First-principles data

Q: What does rev-vdW-DF2 give for Mo(CH3NCH2)(N(CH3)2)3 adsorbed on Si-terminated tetragonal MoSi2(112)?
A: The shortest bond from adsorbate Mo to surface Si is 2.55 Å, the shortest bond from adsorbate C to surface Si is 1.95 Å, the shortest bond from adsorbate N to surface Si is 1.84 Å, the longest Mo-N bond length within the adsorbate is 2.44 Å and the longest C-N bond length within the adsorbate is 1.48 Å.